Computed values

[r²SCAN+rVV10] potassium scandium indium selenide (KSc2InSe4) [No. 12]: average volume per atom = 25.3 Å³/atom
[r2SCAN meta-GGA] Li-Gd-Zn-Al compound LiGd2ZnAl2 [No. 12]: average volume per atom = 20.4 Å³/atom